Ti-doped Si₃Ge (P-4m2, 6.25% of Ge sites substituted, 7.5×10²⁰ cm⁻³) (ordered alloy, periodic neutral dopants on -42m-symmetry sites, pristine r2SCAN cell) was studied in r²SCAN (remark: not checked against measurements), where its mean nearest-neighbour distance of titanium equals 2.502 Å, its shift of Ti away from its nominal lattice site equals 0.00 Å and its mean radius R_1 of the replaced atom's first coordination shell in the dopant-free host equals 2.396 Å.